Calculated properties

| compound | symmetry | case | functional | remark | isotropic hyperfine coupling constant of ¹⁷⁷Hf [MHz] | ¹⁷⁷Hf anisotropic hyperfine parameter b (A∥ = a + 2b) [MHz] |
|---|---|---|---|---|---|---|
| monoclinic hafnium oxide | P2_1/c, monoclinic | W_Hf–La_Hf complex, charge -2, spin 3/2, about C1 symmetry, nucleus: Hf with 7 O at 2.06 to 2.19 Å, 3.2 Å from the atom with the most spin | PBEsol on HSE06 geometries | hardly checked against measurements for such a metal; the isotropic part lacks core polarization | 9.72 | -0.13 |